{"formula": "Rb2MgTe4", "sg": "I-42d", "xc": "r2SCAN+rVV10", "magnetization M [μ_B/atom]": 0.0}
{"formula": "NaBe2F5", "sg": "Cc", "xc": "r2SCAN", "average volume per atom [Å³ per atom]": 12}